DFT results

ZnPt12Hf3 in P4/mmm; r²SCAN (remark: metallic, and in good metals electrons carry most of the heat); bulk over shear modulus 2.41; longitudinal sound speed 4.43 km/s; transverse sound speed 2.29 km/s; mean sound speed 2.56 km/s; Debye temperature 304 K; minimum lattice thermal conductivity 0.80 W/(m K)
SbPO4 in P21/m; r2SCAN+rVV10; bulk over shear modulus 1.84; longitudinal sound speed 4.22 km/s; transverse sound speed 2.37 km/s; mean sound speed 2.63 km/s; Debye temperature 330 K; minimum lattice thermal conductivity 0.88 W/(m K)
Sn5Ag6Ca3 in Immm; r²SCAN (remark: metallic, and in good metals electrons carry most of the heat); bulk over shear modulus 2.36; longitudinal sound speed 3.79 km/s; transverse sound speed 1.97 km/s; mean sound speed 2.21 km/s; Debye temperature 230 K; minimum lattice thermal conductivity 0.53 W/(m K)
Y2GeBr2 in R-3m; r2SCAN+rVV10; bulk over shear modulus 1.63; longitudinal sound speed 3.36 km/s; transverse sound speed 1.95 km/s; mean sound speed 2.17 km/s; Debye temperature 211 K; minimum lattice thermal conductivity 0.43 W/(m K)
BaSr4Ca in P4/mmm; r²SCAN (remark: metallic, and in good metals electrons carry most of the heat); bulk over shear modulus 1.92; longitudinal sound speed 2.76 km/s; transverse sound speed 1.53 km/s; mean sound speed 1.71 km/s; Debye temperature 133 K; minimum lattice thermal conductivity 0.22 W/(m K)
Zr4CoRh3 in Pm; r²SCAN (remark: metallic, and in good metals electrons carry most of the heat); bulk over shear modulus 3.24; longitudinal sound speed 5.03 km/s; transverse sound speed 2.35 km/s; mean sound speed 2.65 km/s; Debye temperature 303 K; minimum lattice thermal conductivity 0.80 W/(m K)
Mn2MgSi4O12 in C2; r2SCAN+U; bulk over shear modulus 1.88; longitudinal sound speed 8.18 km/s; transverse sound speed 4.57 km/s; mean sound speed 5.08 km/s; Debye temperature 683 K; minimum lattice thermal conductivity 2.0 W/(m K)
Al5Pt6Mg in C2/m; r²SCAN (remark: metallic, and in good metals electrons carry most of the heat); bulk over shear modulus 3.33; longitudinal sound speed 4.55 km/s; transverse sound speed 2.11 km/s; mean sound speed 2.37 km/s; Debye temperature 289 K; minimum lattice thermal conductivity 0.82 W/(m K)
Nb4Na2O11 in Cc; r²SCAN; bulk over shear modulus 2.43; longitudinal sound speed 6.54 km/s; transverse sound speed 3.37 km/s; mean sound speed 3.78 km/s; Debye temperature 489 K; minimum lattice thermal conductivity 1.4 W/(m K)
SnRu2Mg in Fm-3m; r²SCAN (remark: metallic, and in good metals electrons carry most of the heat); bulk over shear modulus 1.96; longitudinal sound speed 5.63 km/s; transverse sound speed 3.11 km/s; mean sound speed 3.46 km/s; Debye temperature 413 K; minimum lattice thermal conductivity 1.1 W/(m K)
HfTi2Zn9 in R-3m; r²SCAN (remark: metallic, and in good metals electrons carry most of the heat); bulk over shear modulus 1.68; longitudinal sound speed 5.14 km/s; transverse sound speed 2.97 km/s; mean sound speed 3.29 km/s; Debye temperature 398 K; minimum lattice thermal conductivity 1.0 W/(m K)
Fe2PO4Cl in C2/c; r2SCAN+U; bulk over shear modulus 3.28; longitudinal sound speed 6.01 km/s; transverse sound speed 2.80 km/s; mean sound speed 3.15 km/s; Debye temperature 392 K; minimum lattice thermal conductivity 1.1 W/(m K)
BiSc2S in R3m; r²SCAN (remark: metallic, and in good metals electrons carry most of the heat); bulk over shear modulus 2.42; longitudinal sound speed 4.40 km/s; transverse sound speed 2.27 km/s; mean sound speed 2.54 km/s; Debye temperature 271 K; minimum lattice thermal conductivity 0.64 W/(m K)
YbRhIn4 in Pmma; r²SCAN (remark: metallic, and in good metals electrons carry most of the heat); bulk over shear modulus 1.94; longitudinal sound speed 3.71 km/s; transverse sound speed 2.05 km/s; mean sound speed 2.28 km/s; Debye temperature 240 K; minimum lattice thermal conductivity 0.54 W/(m K)
C13H13NO in P-1; r2SCAN+rVV10; bulk over shear modulus 2.32; longitudinal sound speed 3.92 km/s; transverse sound speed 2.05 km/s; mean sound speed 2.29 km/s; Debye temperature 332 K; minimum lattice thermal conductivity 1.1 W/(m K)
GaPt2SrSi in P4/nmm; r²SCAN (remark: metallic, and in good metals electrons carry most of the heat); bulk over shear modulus 3.94; longitudinal sound speed 3.97 km/s; transverse sound speed 1.73 km/s; mean sound speed 1.95 km/s; Debye temperature 218 K; minimum lattice thermal conductivity 0.58 W/(m K)
Zr12TiIn3 in P4/mmm; r²SCAN (remark: metallic, and in good metals electrons carry most of the heat); bulk over shear modulus 2.00; longitudinal sound speed 4.87 km/s; transverse sound speed 2.67 km/s; mean sound speed 2.98 km/s; Debye temperature 315 K; minimum lattice thermal conductivity 0.72 W/(m K)
HAsTeO5 in P21/c; r2SCAN+rVV10; bulk over shear modulus 1.79; longitudinal sound speed 3.87 km/s; transverse sound speed 2.19 km/s; mean sound speed 2.44 km/s; Debye temperature 311 K; minimum lattice thermal conductivity 0.85 W/(m K)
SnPtS4 in P2/m; r2SCAN+rVV10; bulk over shear modulus 1.55; longitudinal sound speed 3.69 km/s; transverse sound speed 2.17 km/s; mean sound speed 2.41 km/s; Debye temperature 260 K; minimum lattice thermal conductivity 0.59 W/(m K)
Au3Ca2 in Immm; r²SCAN (remark: metallic, and in good metals electrons carry most of the heat); bulk over shear modulus 2.87; longitudinal sound speed 3.23 km/s; transverse sound speed 1.57 km/s; mean sound speed 1.77 km/s; Debye temperature 185 K; minimum lattice thermal conductivity 0.44 W/(m K)
ScZrPt2Sn2 in R3m; r²SCAN (remark: metallic, and in good metals electrons carry most of the heat); bulk over shear modulus 2.52; longitudinal sound speed 4.53 km/s; transverse sound speed 2.31 km/s; mean sound speed 2.59 km/s; Debye temperature 276 K; minimum lattice thermal conductivity 0.66 W/(m K)
LaBaAs2S6 in P21/c; r2SCAN+rVV10; bulk over shear modulus 1.80; longitudinal sound speed 3.81 km/s; transverse sound speed 2.15 km/s; mean sound speed 2.39 km/s; Debye temperature 245 K; minimum lattice thermal conductivity 0.53 W/(m K)
SnHPO4 in P21/c; r2SCAN+rVV10; bulk over shear modulus 1.89; longitudinal sound speed 3.72 km/s; transverse sound speed 2.07 km/s; mean sound speed 2.31 km/s; Debye temperature 296 K; minimum lattice thermal conductivity 0.81 W/(m K)
C10H8N6O4Tl2 in P21/c; r2SCAN+rVV10; bulk over shear modulus 3.25; longitudinal sound speed 3.03 km/s; transverse sound speed 1.42 km/s; mean sound speed 1.59 km/s; Debye temperature 213 K; minimum lattice thermal conductivity 0.66 W/(m K)